Simulation summary

splitting of adsorbed O2 into 2 adsorbed oxygen atoms on the iridium (211) surface bearing 1.6 acetylacetonate groups per square nanometer, 1.82 nm² cell, acac: acetylacetonate
functional: rev-vdW-DF2
remark: this method missed its lab check on clean surfaces' barriers; the layer has a lower arrangement that the search missed; the search may have missed a lower arrangement of the layer; no saddle was found on the path; the clean surface's cell may differ in width
energy of the proposed path's top less that on the clean surface, both relative to the gas: 0.07 eV